Calculated properties

ZrTiAs (I4/mmm), (100) surface plane, 3.7 Å film
functional: DFT-PBEsol
surface formation energy: 2.08 J m-2

FeCoB (Ima2)
functional: DFT-r2SCAN
V/N: 8.9 A^3/atom

alpha-cristobalite germanium(IV) oxide, (100) surface plane, 5.0 Å film
functional: PBEsol+D3(BJ)
E_vac − E_VBM: 8.19 eV

calcium pyroantimonate (Ca2Sb2O7) (Imma), Ir atom occupying a Sb lattice site (Ir_Sb) (site 1 of 2), 1 in 8
functional: DFT-r2SCAN
computed largest energy gap near the Fermi level: 1.039 eV
computed gap between the highest occupied and lowest unoccupied levels: 1.039 eV
experimental value: undoped Ca2Sb2O7 (Imma): band gap = 4.02 eV

LaAu2ZnAl (F222)
functional: DFT-HSE06
mean density of states in a window of roughly ±0.4 eV centred on E_F: 0.536 states/eV per atom

Sc3In2Al3N8 (R3m)
functional: DFT-r2SCAN
computed largest energy gap near the Fermi level: 1.211 eV
computed gap between the highest occupied and lowest unoccupied levels: 1.211 eV

Ba2InGa3 (Fmmm), neutral Ga vacancy (site 2 of 2), 24-atom cell
functional: DFT-r2SCAN
mean density of states in a window of roughly ±0.4 eV centred on E_F: 0.559 states/eV per atom

Ag2Zn3Ga2 (C2/m)
functional: GAM
remark: doubtful: it includes the strain energy of another functional's geometry
formation energy per atom: 0.01 eV/atom

Zr5Cu2Al (I4/mmm)
functional: DFT-HSE06
mean density of states in a window of roughly ±0.2 eV centred on E_F: 0.651 states/eV per atom

BiSF (P3m1), sheet, 2 layers
functional: DFT (LDA)
computed E_g^dir: 1.132 eV

PdAgSn2, (11-20) surface slab, about 10 Å thick, with Ga for the outermost Sn
functional: DFT-r2SCAN
mean density of states in a window of roughly ±0.2 eV centred on E_F: 0.453 states/eV per atom

InGa4N5 (Imm2)
functional: DFT-HSE06
lattice parameter a: 3.239 angstrom
unit-cell parameter b: 16.28 angstrom
length of lattice vector c: 4.591 angstrom

thortveitite-type In2Ge2O7 (C2/m), Te substituting for Ge, 1 in 6
functional: DFT-HSE06
lattice parameter a: 6.645 angstrom
unit-cell parameter b: 8.970 angstrom
length of lattice vector c: 4.963 angstrom
average distance from the dopant site to its 4 nearest neighbors: 1.955 angstrom
relative change in mean atomic volume: 0.267 %

ZrS3, Cl substituting for S (3-fold site) in a sheet, 4.17% Cl
functional: DFT-PBEsol
remark: doubtful
electron work function: 5.66 eV

Pt2AgCu4 (R3m)
functional: DFT-HSE06
mean density of states in a window of roughly ±0.2 eV centred on E_F: 0.259 states/eV per atom

L12 TiPd3, Na atom occupying a Ti lattice site (Na_Ti), 1 in 8
functional: PET-OMat-S (machine-learned potential)
energy of substitution: 1.63 eV

La2PtAl (R3m), (11-20) surface plane, 13.6 Å film
functional: MACE-MPA-0 (machine-learned potential)
surface formation energy: 0.87 J m-2

Ga5Al3As7Sb (Pm), Sn atom occupying an Al lattice site (Sn_Al) (site 1 of 3), 1 in 6
functional: DFT-r2SCAN
remark: doubtful
computed largest energy gap near the Fermi level: 0.409 eV

Fe5Co2Ni (Pm), neutral Ni vacancy, 32-atom cell
functional: DFT-PBEsol
mean density of states in a window of roughly ±0.4 eV centred on E_F: 1.036 states/eV per atom
spin polarisation of the electronic states near the Fermi level: -37.82 %
cell spin magnetic moment: 66.37 μ_B
highest spin moment of any atom: 2.620 μ_B

ZrCuGe (I4/mmm)
functional: HISS
elastic stiffness c33: 274.9 GPa
elastic stiffness c44: 81.82 GPa
ν_VRH: 0.227

BaSrAgBi (F-43m), (110) surface plane, 11.5 Å film
functional: DFT-PBEsol
E_vac − E_VBM: 2.90 eV

Pt3PdS8 (R-3m)
functional: HLE17
computed E_g^dir: 0.881 eV

TaNbCu3Al3 (P4mm), neutral Cu-site vacancy (V_Cu) (next to 4 Al, 4 Cu and 4 Nb), 32-atom cell, from the pure elements
functional: DFT-r2SCAN
formation energy: 1.44 eV

Sr2ZnGeN (P21/m)
functional: DFT-HSE06
remark: doubtful: it includes the strain energy of another functional's geometry
formation energy per atom: -0.50 eV/atom

CdCo2F6 (P-31m), (10-11) surface, 13.2 Å film
functional: DFT-PBEsol
conduction band minimum below the vacuum level: 5.10 eV

Ti2Ir (I4/mmm), neutral Ti-site vacancy (V_Ti), 27-atom cell, Ir-rich
functional: PET-MAD-S 1.6 (machine-learned potential)
formation energy: 1.84 eV

ScPb2 (P21/m)
functional: DFT-HSE06
mean density of states in a window of roughly ±0.4 eV centred on E_F: 0.509 states/eV per atom

BaCa2RuFe2O9 (P3m1)
functional: r²SCAN+rVV10
remark: doubtful: the cell and its end members may not have kept one structure
mixing enthalpy with respect to P-3m1 Ba3RuFe2O9 and P-3m1 Ca3RuFe2O9: 14.22 meV/atom

Na2SrO2 (P-3m1), (11-20) surface, 5.6 Å film
functional: r²SCAN+D3(BJ)-ATM
E_vac − E_VBM: 3.57 eV

Ti6PdBi (Pm-3), Pb atom occupying a Bi lattice site (Pb_Bi), 1 in 4
functional: PET-OMAD-S (machine-learned potential)
energy of substitution: 0.29 eV

TiIrGe (P63/mmc), Ta atom occupying a Ti lattice site (Ta_Ti), 1 in 12
functional: PET-OMat-S (machine-learned potential)
energy of substitution: 0.89 eV

Y2ZnAl (Amm2)
functional: DFT-PBEsol
mean density of states in a window of roughly ±0.4 eV centred on E_F: 1.012 states/eV per atom